Calculated properties

Si–I bond scission in adsorbed SiI on Mo(110) with a Si precoverage of 16.9 × 10^14 cm⁻² (1.12 nm² surface supercell) was studied in RPBE//rev-vdW-DF2 (remark: not checked against measurements; the surface itself rearranges), where its reaction energy (each species adsorbed separately) equals 0.09 eV.
GaAs(110) + 11.8 Cl/nm² (adsorbed on the bare surface) (surface unit cell of 1.35 nm²) was studied in r2SCAN+rVV10 (remark: a rebuilt layer, which a real surface needn't reach; from a provisional projection), where its mean ICOHP of the intact back bonds to As before the modification (lifted surface Ga bonded to 2 Cl of the added atoms) equals -5.55 eV and its mean ICOHP of the intact back bonds to As after the modification (lifted surface Ga bonded to 2 Cl of the added atoms) equals -5.35 eV.
An O atom (bonded to 1 In, 2 Ga and 1 Zn; 3.22 Å from the defect) at an O vacancy (charge +2; the missing O was bonded to 2 In and 1 Ga; nearest metals Ga at 2.0 Å, Ga at 2.4 Å, In at 2.4 Å, In at 3.0 Å and Ga at 3.0 Å) in a-InGaZnO (In:Ga:Zn = 1:3:2) was studied in HSE06 on r2SCAN geometries (remark: such values missed their lab check; a learned potential made the glass; includes a lasting rearrangement of the glass), where its quadrupole coupling C_Q of ¹⁷O equals -2.20 MHz.
tetragonal (P42/nmc) ZrO$_{2}$ co-doped with 3.12 at.% Sr and 6.25 at.% Ta (cation basis) (stress-free, Zr$_{29}$Ta$_{2}$SrO$_{64}$ SQS supercell, one configuration) was studied in r2SCAN+rVV10 (remark: not checked against measurements), where its mean optical permittivity equals 5.09.
The reaction MoO2Cl2 → MoO2Cl* + Cl* at a full inhibitor layer of 3-hexyne (bound by hexyne + H* → C6H11*; 2.5 per nm²) on amorphous HfO$_{2}$ with 6.7 OH/nm² (1.19 nm² surface unit cell) was studied in HSE06-D3(BJ)//r2SCAN+rVV10 (remark: not checked against measurements; one patch of a glass that a learned potential made), where its reaction energy (from the separated reactants to the adsorbed products) equals -0.79 eV.
the gas-phase dissociative electron attachment e⁻ + TaPhF4 → TaPhF3 + F⁻ was studied in r2SCAN-D4//ωB97X-D3(BJ) (remark: not checked against measurements), where its thermochemical threshold energy at 0 K equals 2.93 eV.
A full inhibitor layer of p-toluidine (bound by toluidine → C7H8N* + ½ H2) on bare Ru(0001) (1.57 nm² cell, 1.9 molecules per nm²) was studied in r2SCAN+rVV10, where its diameter of the widest opening once the most weakly held molecule is removed equals 6.1 Å, its fraction of the surface covered by the molecules' van der Waals spheres equals 0.84, its diameter of the widest opening equals 1.8 Å and its mean height of the molecules' top atoms above the surface equals 4.1 Å.
Within r2SCAN+rVV10, tricarbonyl(trimethylenemethane)ruthenium adsorbed on a full inhibitor layer of hexafluoroacetylacetone (enol) (bound by Hhfac → C5HO2F6* + ½ H2; 2.8 per nm²) on bare TiN(100) slab (1.78 nm² surface unit cell) (remark: not checked against measurements; its electronic state is in doubt) is found to have a molecular adsorption energy (negative if bound) of -0.46 eV.
V_O–N complex near the a-HfO$_{2}$/a-In$_{3}$GaZn$_{2}$O$_{8}$ interface (at a depth of 0.0 Å in amorphous HfO$_{2}$ from interface 2) was studied in TASK (remark: one site in one model; a metastable level in HSE06; the glass itself may hold the carrier; includes a wider rearrangement of the stack; the same calculation in HSE06 missed its lab check), where its transition level above valence band of amorphous In3GaZn2O8 (+2/+1) equals 1.37 eV and its transition level above valence band of amorphous In3GaZn2O8 (+1/0) equals 0.79 eV.
the gas-phase dissociative electron attachment e⁻ + GaEtCl2 → GaEtCl + Cl⁻ was studied in ωB97M-V//ωB97X-D3(BJ) (remark: not checked against measurements), where its thermochemical threshold energy at 0 K equals 0.77 eV.
a single W adatom on W(110) with Pd in a quarter of its top layer was studied in r2SCAN+rVV10 (remark: the added element's arrangement is assumed), where its energy change on exchange with a surface atom equals -2.324 eV.
Within CCSD(T)//ωB97X-D3(BJ), the gas-phase dissociative electron attachment e⁻ + EtNH2 → C2H5 + NH2⁻ (parent molecule: ethylamine) (remark: not checked against measurements) is found to have a thermochemical threshold energy at 0 K of 2.84 eV.